crystal & symmetry & functional & remark & formation energy [eV/atom] \\
\hline
Fe4CoPtNi2 & P4/mmm & DFT-PBE & doubtful: it includes the strain energy of another functional's geometry & -0.1 \\